Calculated properties

Within HSE06, Zn substituting for Au (next to 9 Au and 1 In) in Au5In in P4/mmm (1 in 20) is found to have a D(E) averaged from about 0.4 eV below to about 0.4 eV above E<sub>F</sub> of 0.264 states/eV per atom.
The As<sub>S</sub> defect (next to 3 W) in TaWS<sub>2</sub>Se<sub>2</sub> in R3m, no. 160 (5.56% As) was studied in HSE06+D3(BJ) (remark: doubtful: the cell isn't fully relaxed), where its D(E) averaged from about 0.4 eV below to about 0.4 eV above E<sub>F</sub> equals 0.260 states/eV per atom.
Within PBEsol, CaCu<sub>4</sub>P<sub>2</sub> in R-3m, no. 166 is found to have a D(E) averaged from about 0.4 eV below to about 0.4 eV above E<sub>F</sub> of 0.209 states/eV per atom.
Ru<sub>2</sub>Ni<sub>3</sub>Al<sub>5</sub> in Cmmm, no. 65 was studied in revTPSS, where its D(E) averaged from about 0.4 eV below to about 0.4 eV above E<sub>F</sub> equals 0.433 states/eV per atom.
A neutral P vacancy in Ca3As2P in P-62m (36-atom cell) was studied in PBEsol, where its D(E) averaged from about 0.4 eV below to about 0.4 eV above E<sub>F</sub> equals 0.148 states/eV per atom.
Within LDA, the neutral V<sub>La</sub> defect (next to 4 Cl and 2 In) in La<sub>4</sub>InCl<sub>5</sub> in P-1, no. 2 (30-atom cell) is found to have a D(E) averaged from about 0.4 eV below to about 0.4 eV above E<sub>F</sub> of 0.459 states/eV per atom.
The neutral V<sub>Au</sub> defect in Ti<sub>3</sub>AuC in Cmcm, no. 63 (30-atom cell) was studied in SOGGA11, where its D(E) averaged from about 0.4 eV below to about 0.4 eV above E<sub>F</sub> equals 0.803 states/eV per atom.
Within TM, Mn<sub>4</sub>IrPt<sub>3</sub>Sn<sub>4</sub> in P-43m, no. 215 is found to have a D(E) averaged from about 0.4 eV below to about 0.4 eV above E<sub>F</sub> of 0.653 states/eV per atom, a spin polarization near E<sub>F</sub> of -21.94 %, a largest on-site spin moment of 3.744 μ_B and an E<sub>mix</sub> (ref. MnPtSn and MnIrSn, both F-43m) of 2.739 meV/atom.
Within PBEsol, the neutral Fe<sub>Hf</sub> defect in MgHfFe<sub>4</sub> in F-43m, no. 216 (24-atom cell) is found to have a D(E) averaged from about 0.4 eV below to about 0.4 eV above E<sub>F</sub> of 0.855 states/eV per atom, a spin polarization near E<sub>F</sub> of 5.25 %, a net magnetic moment of the simulation cell (spin only) of 26.59 μ_B and a largest on-site spin moment of 2.595 μ_B.
YCuSi in Pmmm, no. 47 was studied in BLYP, where its D(E) averaged from about 0.4 eV below to about 0.4 eV above E<sub>F</sub> equals 0.495 states/eV per atom.
The Ni<sub>Co</sub> defect in L21 MnCo<sub>2</sub>Al (25% Ni) was studied in MGGAC, where its D(E) averaged from about 0.4 eV below to about 0.4 eV above E<sub>F</sub> equals 0.465 states/eV per atom, its spin polarization near E<sub>F</sub> equals 29.29 %, its net magnetic moment of the simulation cell (spin only) equals 9.092 μ_B and its largest on-site spin moment equals 3.242 μ_B.
Within PBEsol, the Rh<sub>Co</sub> defect in SrCo<sub>2</sub>PAs in I4mm, no. 107 (1 in 10) is found to have a D(E) averaged from about 0.4 eV below to about 0.4 eV above E<sub>F</sub> of 0.709 states/eV per atom, a spin polarization near E<sub>F</sub> of 13.68 %, a net magnetic moment of the simulation cell (spin only) of 3.098 μ_B and a largest on-site spin moment of 0.406 μ_B.
The neutral Pd<sub>Al</sub> defect in Pt<sub>2</sub>PdAl in P4/mbm, no. 127 (32-atom cell) was studied in HSE06, where its D(E) averaged from about 0.4 eV below to about 0.4 eV above E<sub>F</sub> equals 0.520 states/eV per atom.
Zr<sub>12</sub>Ni<sub>4</sub>Si<sub>11</sub>Ge in P1, no. 1 was studied in HSE12s, where its D(E) averaged from about 0.4 eV below to about 0.4 eV above E<sub>F</sub> equals 0.371 states/eV per atom.
The neutral Al<sub>Rh</sub> defect (site 1 of 2) in Rh<sub>3</sub>CuAl<sub>4</sub> in Pmmm, no. 47 (32-atom cell) was studied in LDA, where its D(E) averaged from about 0.4 eV below to about 0.4 eV above E<sub>F</sub> equals 0.357 states/eV per atom.
Within r2SCAN+D3(BJ)-ATM+SOC, MoPt<sub>2</sub>Si<sub>2</sub>Ge in Pmc2<sub>1</sub>, no. 26 is found to have a D(E) averaged from about 0.4 eV below to about 0.4 eV above E<sub>F</sub> of 0.223 states/eV per atom.
Within HSE06, Nb<sub>3</sub>CN<sub>2</sub> in R32, no. 155 is found to have a D(E) averaged from about 0.4 eV below to about 0.4 eV above E<sub>F</sub> of 0.289 states/eV per atom.
The O<sub>N</sub> defect (next to 6 Ta) in Ta<sub>2</sub>NbN<sub>3</sub> in Amm2, no. 38 (6.67% O) was studied in MS2, where its D(E) averaged from about 0.4 eV below to about 0.4 eV above E<sub>F</sub> equals 0.098 states/eV per atom.
Within PBEsol, the neutral V<sub>W</sub> defect (site 2 of 2) in TaNbW<sub>2</sub>Co<sub>12</sub> in Pmm2, no. 25 (32-atom cell) is found to have a D(E) averaged from about 0.4 eV below to about 0.4 eV above E<sub>F</sub> of 1.166 states/eV per atom, a spin polarization near E<sub>F</sub> of -23.41 %, a net magnetic moment of the simulation cell (spin only) of 13.03 μ_B and a largest on-site spin moment of 1.103 μ_B.
Within PBEsol, the neutral F<sub>i</sub> defect in K<sub>2</sub>IrF<sub>6</sub> in P-3m1, no. 164 (27-atom cell) is found to have a D(E) averaged from about 0.4 eV below to about 0.4 eV above E<sub>F</sub> of 0.380 states/eV per atom, a spin polarization near E<sub>F</sub> of -56.98 %, a net magnetic moment of the simulation cell (spin only) of 2 μ_B and a largest on-site spin moment of 0.556 μ_B.
Within PBEsol, the Zn<sub>Al</sub> defect in tetragonal Pt<sub>3</sub>Al in P4/mbm, no. 127 (25% Zn) is found to have a D(E) averaged from about 0.4 eV below to about 0.4 eV above E<sub>F</sub> of 0.616 states/eV per atom.
WGe<sub>2</sub> in I4/mmm, no. 139 was studied in revTPSS, where its D(E) averaged from about 0.4 eV below to about 0.4 eV above E<sub>F</sub> equals 0.256 states/eV per atom.
Cu4BiP10 in R3m was studied in PBEsol+D3(BJ), where its D(E) averaged from about 0.4 eV below to about 0.4 eV above E<sub>F</sub> equals 0.158 states/eV per atom.
Within rVV10, the I<sub>S</sub> defect (site 4 of 4) in V<sub>2</sub>TaMoS<sub>8</sub> in P-6m2, no. 187 (1 in 24) is found to have a D(E) averaged from about 0.4 eV below to about 0.4 eV above E<sub>F</sub> of 0.386 states/eV per atom, a spin polarization near E<sub>F</sub> of -29.13 %, a net magnetic moment of the simulation cell (spin only) of 5.447 μ_B and a largest on-site spin moment of 0.825 μ_B.
Within r2SCAN+D3(BJ)-ATM+SOC, the neutral Ca<sub>i</sub> defect in Ca<sub>3</sub>Sn in P6<sub>3</sub>/m, no. 176 (24-atom cell) is found to have a D(E) averaged from about 0.4 eV below to about 0.4 eV above E<sub>F</sub> of 0.567 states/eV per atom.
BaFeNiP2 in C2 was studied in GAM, where its D(E) averaged from about 0.4 eV below to about 0.4 eV above E<sub>F</sub> equals 0.599 states/eV per atom and its largest on-site spin moment equals 2.269 μ_B.
Within LDA, In<sub>4</sub>SSe<sub>2</sub>Te<sub>3</sub> in Cm, no. 8 is found to have a D(E) averaged from about 0.4 eV below to about 0.4 eV above E<sub>F</sub> of 0.208 states/eV per atom.
The Nb<sub>Si</sub> defect in Co<sub>2</sub>HfSi<sub>2</sub> in I4/mmm, no. 139 (1 in 10) was studied in PBEsol, where its D(E) averaged from about 0.4 eV below to about 0.4 eV above E<sub>F</sub> equals 0.621 states/eV per atom.
Within HSE12s, Ga substituting for Si (3-fold site) in Hf3Cu4Si4 in C2/m (1 in 12) is found to have a D(E) averaged from about 0.4 eV below to about 0.4 eV above E<sub>F</sub> of 0.300 states/eV per atom.
Within optPBE-vdW, Y<sub>3</sub>Ag<sub>2</sub>Si<sub>4</sub> in C2/m, no. 12 is found to have a D(E) averaged from about 0.4 eV below to about 0.4 eV above E<sub>F</sub> of 0.382 states/eV per atom.
A neutral W vacancy (site 2 of 2) in WIr2Rh in Amm2 (32-atom cell) was studied in r2SCAN+SOC, where its D(E) averaged from about 0.4 eV below to about 0.4 eV above E<sub>F</sub> equals 0.573 states/eV per atom.
Within optB86b-vdW, Mg substituting for Pt in Pt in Fm-3m (1 in 27) is found to have a D(E) averaged from about 0.4 eV below to about 0.4 eV above E<sub>F</sub> of 1.354 states/eV per atom.